formula	space group	system	functional	remark	result	experiment
ordered Mg₀.₄Hg₀.₆Se₀.₈Te₀.₂	No. 44	-	MACE-MPA-0 (machine-learned potential)	-	arithmetic mean of the Voigt and Reuss shear moduli 14.21 GPa; Young's modulus (Voigt–Reuss–Hill average) 37.94 GPa; Poisson's ratio (Hill) 0.335; longitudinal wave speed c_L in a polycrystal 3.115 km/s; polycrystalline transverse sound velocity 1.553 km/s; elastic Debye temperature θ_D 165.5 K	-
In₂Au₂Mg₂Sr	No. 166	-	PET-MAD-S 1.6 (machine-learned potential)	-	arithmetic mean of the Voigt and Reuss shear moduli 18.35 GPa; Young's modulus (Voigt–Reuss–Hill average) 48.90 GPa; single-crystal elastic constant C11 116.0 GPa; single-crystal elastic constant C12 42.90 GPa; single-crystal elastic constant C13 25.00 GPa; single-crystal elastic constant C33 55.63 GPa	-
InGeTe₃	No. 148	-	PET-MAD-S 1.6+D3(BJ) (machine-learned potential)	-	arithmetic mean of the Voigt and Reuss shear moduli 14.78 GPa; Young's modulus (Voigt–Reuss–Hill average) 37.42 GPa; single-crystal elastic constant C11 71.51 GPa; single-crystal elastic constant C12 24.53 GPa; single-crystal elastic constant C13 13.01 GPa; single-crystal elastic constant C33 27.23 GPa	-
InGa3Al4As8	R3m	-	MACE-MPA-0+D3(BJ) (machine-learned potential)	-	arithmetic mean of the Voigt and Reuss shear moduli 32.99 GPa; Young's modulus (Voigt–Reuss–Hill average) 86.75 GPa; single-crystal elastic constant C11 133.1 GPa; single-crystal elastic constant C12 56.70 GPa; single-crystal elastic constant C13 45.55 GPa; single-crystal elastic constant C33 140.7 GPa	-
NiPd₄Fe₄Mn	No. 99	-	PET-OMat-S (machine-learned potential)	-	arithmetic mean of the Voigt and Reuss shear moduli 71.77 GPa; Young's modulus (Voigt–Reuss–Hill average) 184.8 GPa; single-crystal elastic constant C11 258.9 GPa; single-crystal elastic constant C12 44.54 GPa; single-crystal elastic constant C13 120.1 GPa; single-crystal elastic constant C33 223.0 GPa	-
Pd2SbTe3	P-3m1	-	PET-OMat-S (machine-learned potential)	-	arithmetic mean of the Voigt and Reuss shear moduli 22.47 GPa; Young's modulus (Voigt–Reuss–Hill average) 59.11 GPa; single-crystal elastic constant C11 89.21 GPa; single-crystal elastic constant C12 39.66 GPa; single-crystal elastic constant C13 39.63 GPa; single-crystal elastic constant C33 68.42 GPa	-
Fe3CoPtNi7	Pmm2	-	PET-OMat-S (machine-learned potential)	-	arithmetic mean of the Voigt and Reuss shear moduli 95.60 GPa; Young's modulus (Voigt–Reuss–Hill average) 227.1 GPa; Poisson's ratio (Hill) 0.188; longitudinal wave speed c_L in a polycrystal 4.978 km/s; polycrystalline transverse sound velocity 3.087 km/s; elastic Debye temperature θ_D 449.1 K	-
TaRu6Al5	Cmmm	-	MACE-MPA-0 (machine-learned potential)	-	arithmetic mean of the Voigt and Reuss shear moduli 125.8 GPa; Young's modulus (Voigt–Reuss–Hill average) 316.6 GPa; Poisson's ratio (Hill) 0.259; longitudinal wave speed c_L in a polycrystal 6.526 km/s; polycrystalline transverse sound velocity 3.724 km/s; elastic Debye temperature θ_D 510.4 K	-
TlLaSeTe	No. 187	-	PET-OMat-S (machine-learned potential)	-	arithmetic mean of the Voigt and Reuss shear moduli 14.96 GPa; Young's modulus (Voigt–Reuss–Hill average) 38.59 GPa; single-crystal elastic constant C11 51.67 GPa; single-crystal elastic constant C12 20.57 GPa; single-crystal elastic constant C13 20.66 GPa; single-crystal elastic constant C33 48.40 GPa	-
InLuSr₂Te₄	No. 10	cell parameters taken from Sr₂LaInTe₄	DFT-PBEsol	-	arithmetic mean of the Voigt and Reuss shear moduli 19.18 GPa; Young's modulus (Voigt–Reuss–Hill average) 47.11 GPa; Poisson's ratio (Hill) 0.228; longitudinal wave speed c_L in a polycrystal 3.087 km/s; polycrystalline transverse sound velocity 1.833 km/s; elastic Debye temperature θ_D 183.9 K	-
Hf2Nb3MoN6	Amm2	-	SevenNet-0 (machine-learned potential)	-	arithmetic mean of the Voigt and Reuss shear moduli 84.62 GPa; Young's modulus (Voigt–Reuss–Hill average) 231.7 GPa; Poisson's ratio (Hill) 0.369; longitudinal wave speed c_L in a polycrystal 6.323 km/s; polycrystalline transverse sound velocity 2.880 km/s; elastic Debye temperature θ_D 433.8 K	-
BiRuCa₂O₆	No. 12	-	PET-OMat-S (machine-learned potential)	-	arithmetic mean of the Voigt and Reuss shear moduli 41.62 GPa; Young's modulus (Voigt–Reuss–Hill average) 112.8 GPa; Poisson's ratio (Hill) 0.355; longitudinal wave speed c_L in a polycrystal 5.621 km/s; polycrystalline transverse sound velocity 2.667 km/s; elastic Debye temperature θ_D 372.4 K	-
Ga₄P₃N	No. 221	-	PET-OMat-S (machine-learned potential)	-	arithmetic mean of the Voigt and Reuss shear moduli 43.86 GPa; Young's modulus (Voigt–Reuss–Hill average) 115.5 GPa; single-crystal elastic constant C11 191.6 GPa; single-crystal elastic constant C12 62.08 GPa; single-crystal elastic constant C44 33.64 GPa; Poisson's ratio (Hill) 0.317	-
MnNi5	P-62m	-	MEAM (force field)	-	arithmetic mean of the Voigt and Reuss shear moduli 80.81 GPa; Young's modulus (Voigt–Reuss–Hill average) 211.6 GPa; single-crystal elastic constant C11 305.9 GPa; single-crystal elastic constant C12 146.1 GPa; single-crystal elastic constant C13 106.1 GPa; single-crystal elastic constant C33 332.4 GPa	-
Ni₆Pd₂Pt	No. 12	-	EAM (force field)	-	arithmetic mean of the Voigt and Reuss shear moduli 55.47 GPa; Young's modulus (Voigt–Reuss–Hill average) 150.4 GPa; Poisson's ratio (Hill) 0.355; longitudinal wave speed c_L in a polycrystal 4.626 km/s; polycrystalline transverse sound velocity 2.191 km/s; elastic Debye temperature θ_D 319.4 K	-
Ti₅Si	No. 65	-	DFT-r2SCAN	-	arithmetic mean of the Voigt and Reuss shear moduli 60.69 GPa; Young's modulus (Voigt–Reuss–Hill average) 157.2 GPa; Poisson's ratio (Hill) 0.295; longitudinal wave speed c_L in a polycrystal 6.744 km/s; polycrystalline transverse sound velocity 3.636 km/s; elastic Debye temperature θ_D 478.3 K	-
CuYTe₂	No. 12	-	PET-OMAD-S (machine-learned potential)	-	arithmetic mean of the Voigt and Reuss shear moduli 20.46 GPa; Young's modulus (Voigt–Reuss–Hill average) 53.02 GPa; Poisson's ratio (Hill) 0.296; longitudinal wave speed c_L in a polycrystal 3.325 km/s; polycrystalline transverse sound velocity 1.790 km/s; elastic Debye temperature θ_D 199.6 K	-
ordered CdMnSe₀.₅Te₁.₅	No. 156	-	MACE-MPA-0 (machine-learned potential)	-	arithmetic mean of the Voigt and Reuss shear moduli 12.58 GPa; Young's modulus (Voigt–Reuss–Hill average) 33.97 GPa; single-crystal elastic constant C11 57.95 GPa; single-crystal elastic constant C12 33.01 GPa; single-crystal elastic constant C13 24.57 GPa; single-crystal elastic constant C33 60.60 GPa	-
SnTi₂P	No. 194	-	PET-OMat-S (machine-learned potential)	-	arithmetic mean of the Voigt and Reuss shear moduli 49.97 GPa; Young's modulus (Voigt–Reuss–Hill average) 129.3 GPa; single-crystal elastic constant C11 139.8 GPa; single-crystal elastic constant C12 75.90 GPa; single-crystal elastic constant C13 85.29 GPa; single-crystal elastic constant C33 178.2 GPa	-
Bi₂Te₃O₁₀	No. 15	-	MACE-MPA-0 (machine-learned potential)	doubtful: it relaxed to a cell whose proportions differ from the given one's by over 8%	arithmetic mean of the Voigt and Reuss shear moduli 15.83 GPa; Young's modulus (Voigt–Reuss–Hill average) 38.97 GPa; Poisson's ratio (Hill) 0.231; longitudinal wave speed c_L in a polycrystal 2.738 km/s; polycrystalline transverse sound velocity 1.619 km/s; elastic Debye temperature θ_D 205.2 K	-
NbCu₃S₄	No. 121	cell parameters taken from Cu₃NbSe₄	DFT-r2SCAN	-	arithmetic mean of the Voigt and Reuss shear moduli 21.96 GPa; Young's modulus (Voigt–Reuss–Hill average) 54.12 GPa; single-crystal elastic constant C11 57.45 GPa; single-crystal elastic constant C12 21.02 GPa; single-crystal elastic constant C13 21.78 GPa	-
PbN₃Cl	No. 11	-	DFT-PBEsol	-	arithmetic mean of the Voigt and Reuss shear moduli 20.99 GPa; Young's modulus (Voigt–Reuss–Hill average) 54.84 GPa; median photon energy hν for optical transitions 5.208 eV; Poisson's ratio (Hill) 0.306; longitudinal wave speed c_L in a polycrystal 3.636 km/s	-
Ag6ZnGa	P-6m2	-	PET-OMAD-S (machine-learned potential)	-	arithmetic mean of the Voigt and Reuss shear moduli 29.26 GPa; Young's modulus (Voigt–Reuss–Hill average) 80.60 GPa; single-crystal elastic constant C11 154.4 GPa; single-crystal elastic constant C12 94.55 GPa; single-crystal elastic constant C13 79.61 GPa; single-crystal elastic constant C33 170.3 GPa	-
Ca2Pt2Hg	Immm	-	PET-OMat-S (machine-learned potential)	-	arithmetic mean of the Voigt and Reuss shear moduli 25.29 GPa; Young's modulus (Voigt–Reuss–Hill average) 68.19 GPa; Poisson's ratio (Hill) 0.348; longitudinal wave speed c_L in a polycrystal 3.339 km/s; polycrystalline transverse sound velocity 1.613 km/s; elastic Debye temperature θ_D 190.0 K	-
Cu₅Pt₃	No. 99	-	SevenNet-l3i5 (machine-learned potential)	-	arithmetic mean of the Voigt and Reuss shear moduli 57.87 GPa; Young's modulus (Voigt–Reuss–Hill average) 157.6 GPa; single-crystal elastic constant C11 253.4 GPa; single-crystal elastic constant C12 155.9 GPa; single-crystal elastic constant C13 173.3 GPa; single-crystal elastic constant C33 204.7 GPa	-
MoZrSi	No. 139	-	PET-OMat-S (machine-learned potential)	-	arithmetic mean of the Voigt and Reuss shear moduli 70.34 GPa; Young's modulus (Voigt–Reuss–Hill average) 185.7 GPa; ΔE relative to Pnma 67.07 meV per atom; Poisson's ratio (Hill) 0.320	-
Rb3NbO8	I-42m	-	DFT-r2SCAN	-	arithmetic mean of the Voigt and Reuss shear moduli 15.62 GPa; Young's modulus (Voigt–Reuss–Hill average) 40.66 GPa; single-crystal elastic constant C11 77.24 GPa; single-crystal elastic constant C12 25.39 GPa; single-crystal elastic constant C13 15.94 GPa	-
Lu₂SbBi	No. 166	-	PET-OMat-S (machine-learned potential)	-	arithmetic mean of the Voigt and Reuss shear moduli 29.40 GPa; Young's modulus (Voigt–Reuss–Hill average) 74.96 GPa; single-crystal elastic constant C11 92.43 GPa; single-crystal elastic constant C12 30.87 GPa; single-crystal elastic constant C13 42.88 GPa; single-crystal elastic constant C33 80.96 GPa	-
C₂₀F₁₈N₄	No. 2	-	rVV10	-	arithmetic mean of the Voigt and Reuss shear moduli 3.64 GPa; Young's modulus (Voigt–Reuss–Hill average) 9.97 GPa; Poisson's ratio (Hill) 0.368	-
ordered NaAl₀.₅Ga₀.₅S₂	No. 5	-	DFT-PBEsol	-	arithmetic mean of the Voigt and Reuss shear moduli 18.91 GPa; Young's modulus (Voigt–Reuss–Hill average) 46.77 GPa; Poisson's ratio (Hill) 0.237; longitudinal wave speed c_L in a polycrystal 4.532 km/s; polycrystalline transverse sound velocity 2.661 km/s	-
rocksalt NbC	-	-	PET-MAD-S 1.6 (machine-learned potential)	-	arithmetic mean of the Voigt and Reuss shear moduli 104.5 GPa; Young's modulus (Voigt–Reuss–Hill average) 269.5 GPa; single-crystal elastic constant C11 495.4 GPa; single-crystal elastic constant C12 71.99 GPa; single-crystal elastic constant C44 62.39 GPa; Poisson's ratio (Hill) 0.289	shear modulus = 188 GPa (B1, 300 K), Young's modulus = 580 GPa, C11 = 620 GPa (rock salt, single crystal), C12 = 200 GPa (rock salt, single crystal), C44 = 150 GPa (rock salt, single crystal), Poisson's ratio = 0.21 (fcc)
IrSbTe	P21/c	-	DFT-r2SCAN	-	arithmetic mean of the Voigt and Reuss shear moduli 77.22 GPa; Young's modulus (Voigt–Reuss–Hill average) 192.6 GPa; Poisson's ratio (Hill) 0.247; longitudinal wave speed c_L in a polycrystal 4.676 km/s; polycrystalline transverse sound velocity 2.709 km/s; elastic Debye temperature θ_D 313.7 K	-